Simulation summary

1. NaTlCo2Cl8 in #2: r²SCAN+U+rVV10 electron density of states mass 14 m_e, effective density of conduction states at 300 K 1.3e+21 per cm³, distance to the next conduction band of its spin 0.00 eV, hole mass 4.8 m_e, hole density of states mass 6.1 m_e, effective density of valence states at 300 K 3.8e+20 per cm³
2. B-type Sc2O3 in C2/m: r²SCAN electron density of states mass 2.7 m_e, effective density of conduction states at 300 K 1.1e+20 per cm³, distance to the next conduction band 0.30 eV, hole mass 2.0 m_e, hole density of states mass 2.0 m_e, effective density of valence states at 300 K 7.2e+19 per cm³
3. TlBiTe2 (thallium bismuth ditelluride) in #166: r²SCAN+rVV10 electron density of states mass 0.15 m_e, effective density of conduction states at 300 K 1.4e+18 per cm³, distance to the next conduction band 0.55 eV, hole mass 0.17 m_e, hole density of states mass 0.41 m_e, effective density of valence states at 300 K 6.6e+18 per cm³
4. double perovskite Eu2NiMnO6: r²SCAN+U electron density of states mass 5.9 m_e, effective density of conduction states at 300 K 3.6e+20 per cm³, distance to the next conduction band of its spin 0.00 eV, distance to the conduction bottom of the other spin 2.60 eV, hole mass 1.7 m_e, hole density of states mass 1.1 m_e
5. CsCrP2Se5S2 in #5: r²SCAN+rVV10 electron density of states mass 6.3 m_e, effective density of conduction states at 300 K 4e+20 per cm³, distance to the next conduction band of its spin 0.01 eV, hole mass 2.4 m_e, hole density of states mass 4.0 m_e, effective density of valence states at 300 K 2e+20 per cm³
6. CaS2 (calcium disulphide) in #140: r²SCAN electron density of states mass 2.6 m_e, effective density of conduction states at 300 K 1.1e+20 per cm³, distance to the next conduction band 0.36 eV, hole mass 0.48 m_e, hole density of states mass 0.60 m_e, effective density of valence states at 300 K 1.2e+19 per cm³
7. Ag2Zn(CO3)2 in C2/m: r²SCAN electron density of states mass 0.55 m_e, effective density of conduction states at 300 K 1e+19 per cm³, distance to the next conduction band 1.68 eV, hole mass 2.3 m_e, hole density of states mass 3.8 m_e, effective density of valence states at 300 K 1.8e+20 per cm³
8. Ba2CoF6 in #139: r²SCAN+U electron density of states mass 34 m_e, effective density of conduction states at 300 K 4.9e+21 per cm³, distance to the next conduction band of its spin 0.96 eV, hole mass 36 m_e, hole density of states mass 17 m_e, effective density of valence states at 300 K 1.7e+21 per cm³
9. Rb2LiTlTe2 in #72: r²SCAN+rVV10 electron density of states mass 2.0 m_e, effective density of conduction states at 300 K 7.2e+19 per cm³, distance to the next conduction band 0.18 eV, hole mass 1.3 m_e, hole density of states mass 3.8 m_e, effective density of valence states at 300 K 1.8e+20 per cm³
10. ordered In0.25Ga0.75N in #8: r²SCAN electron density of states mass 0.14 m_e, effective density of conduction states at 300 K 1.4e+18 per cm³, distance to the next conduction band 2.59 eV, hole mass 1.0 m_e, hole density of states mass 1.4 m_e, effective density of valence states at 300 K 4.1e+19 per cm³
11. Sr2Bi2O5 in P21/m: r²SCAN electron density of states mass 1.8 m_e, effective density of conduction states at 300 K 5.8e+19 per cm³, distance to the next conduction band 0.15 eV, hole mass 1.3 m_e, hole density of states mass 3.8 m_e, effective density of valence states at 300 K 1.8e+20 per cm³
12. FrGdMnSe3 in Cmcm: r²SCAN+rVV10 electron density of states mass 3.7 m_e, effective density of conduction states at 300 K 1.8e+20 per cm³, distance to the next conduction band of its spin 0.02 eV, hole mass 3.8 m_e, hole density of states mass 6.8 m_e, effective density of valence states at 300 K 4.4e+20 per cm³
13. LaTaO4 in P21/c: r²SCAN electron density of states mass 1.8 m_e, effective density of conduction states at 300 K 6.2e+19 per cm³, distance to the next conduction band 0.93 eV, hole mass 2.8 m_e, hole density of states mass 4.3 m_e, effective density of valence states at 300 K 2.2e+20 per cm³
14. C24H30Cl2N2O6 in P-1: r²SCAN+rVV10 electron density of states mass 5.0 m_e, effective density of conduction states at 300 K 2.8e+20 per cm³, distance to the next conduction band 0.00 eV, hole mass 14 m_e, hole density of states mass 8.6 m_e, effective density of valence states at 300 K 6.4e+20 per cm³
15. RbCuTiS3 in #11: r²SCAN electron density of states mass 2.1 m_e, effective density of conduction states at 300 K 7.6e+19 per cm³, distance to the next conduction band 0.05 eV, hole mass 1.0 m_e, hole density of states mass 2.2 m_e, effective density of valence states at 300 K 8.4e+19 per cm³
16. C13H10BrN5O8 in P1: r²SCAN+rVV10 electron density of states mass 5.5 m_e, effective density of conduction states at 300 K 3.2e+20 per cm³, distance to the next conduction band 0.27 eV, hole mass 4.2 m_e, hole density of states mass 5.8 m_e, effective density of valence states at 300 K 3.5e+20 per cm³
17. CsK2Cu3P2 in R-3m: r²SCAN+rVV10 electron density of states mass 0.42 m_e, effective density of conduction states at 300 K 6.7e+18 per cm³, distance to the next conduction band 0.48 eV, hole mass 0.95 m_e, hole density of states mass 1.8 m_e, effective density of valence states at 300 K 6.1e+19 per cm³
18. CoAuS2 in R-3m: r²SCAN electron density of states mass 1.9 m_e, effective density of conduction states at 300 K 6.5e+19 per cm³, distance to the next conduction band 1.64 eV, hole mass 0.98 m_e, hole density of states mass 2.5 m_e, effective density of valence states at 300 K 1e+20 per cm³
19. K3CeBi2Se6 in C2/m: r²SCAN+rVV10 electron density of states mass 1.6 m_e, effective density of conduction states at 300 K 5.2e+19 per cm³, distance to the next conduction band of its spin 0.11 eV, distance to the conduction bottom of the other spin 0.01 eV, hole density of states mass 21 m_e, effective density of valence states at 300 K 2.5e+21 per cm³
20. ordered Mg0.75Zn0.25O in #8: r²SCAN electron density of states mass 0.33 m_e, effective density of conduction states at 300 K 4.8e+18 per cm³, distance to the next conduction band 4.07 eV, hole mass 2.8 m_e, hole density of states mass 5.0 m_e, effective density of valence states at 300 K 2.8e+20 per cm³
21. BOF in Cm: r²SCAN+rVV10 electron density of states mass 7.1 m_e, effective density of conduction states at 300 K 4.8e+20 per cm³, distance to the next conduction band 1.96 eV, hole mass 2.5 m_e, hole density of states mass 9.1 m_e, effective density of valence states at 300 K 6.9e+20 per cm³
22. CsMnNpS3 in #11: r²SCAN+rVV10 electron density of states mass 1.9 m_e, effective density of conduction states at 300 K 6.6e+19 per cm³, distance to the next conduction band of its spin 0.14 eV, hole mass 0.86 m_e, hole density of states mass 3.5 m_e, effective density of valence states at 300 K 1.6e+20 per cm³
23. Sr(SeH)I in P63mc: r²SCAN+rVV10 electron density of states mass 1.4 m_e, effective density of conduction states at 300 K 4.1e+19 per cm³, distance to the next conduction band 0.90 eV, hole mass 2.3 m_e, hole density of states mass 8.6 m_e, effective density of valence states at 300 K 6.4e+20 per cm³
24. C5H11MnNO6 in #9: r²SCAN+U+rVV10 electron density of states mass 9.3 m_e, effective density of conduction states at 300 K 7.2e+20 per cm³, distance to the next conduction band of its spin 0.02 eV, hole mass 30 m_e, hole density of states mass 20 m_e, effective density of valence states at 300 K 2.2e+21 per cm³